{"formula": "AlB2-type titanium diboride", "case": "neutral vacant boron site, 24-atom simulation cell, Ti-rich chemical potentials", "xc": "vdW-DF-C09", "remark": "doubtful: it includes the strain energy of another functional's geometry", "defect formation enthalpy ΔHf [eV]": 2.1}
{"formula": "Al2NP", "sg": "No. 160", "case": "neutral vacant nitrogen site, 28 atoms per supercell, pure elements as reference", "xc": "MACE-MPA-0 (machine-learned potential)", "defect formation enthalpy ΔHf [eV]": 3.6}
{"formula": "GeSb2SnTe5", "sg": "No. 8", "case": "neutral tellurium self-interstitial, 36 atoms per supercell, pure elements as reference", "xc": "PBE", "remark": "doubtful: it includes the strain energy of another functional's geometry", "defect formation enthalpy ΔHf [eV]": 1.0}
{"formula": "anatase-type SnO2", "sg": "I41/amd", "case": "neutral Li interstitial, 30-atom cell, O-rich", "xc": "MACE-MPA-0 (machine-learned potential)", "defect formation enthalpy ΔHf [eV]": -1.4}